First-principles data

1. Mg2STe in I-42d, (110) surface, 8.6 Å film: PBEsol electron affinity χ 3.35 eV
2. Li3 O4 V1 in P2/c: r2SCAN electron band mass 3.38 m0
3. InAl4As2Sb3 in Cm: HSE06 lattice constant a 14.12 Å, cell parameter along the b axis 4.276 Å, c 10.48 Å, calculated density 4.450 g/cc, nearest-neighbor distance averaged over all atoms 2.567 Å, angle β between the conventional lattice vectors a and c 119.4 deg
4. (101)-oriented Cr3 Mn4 surface in I4/mmm, 8.2 Å film: r2SCAN+rVV10 work function φ 4.34 eV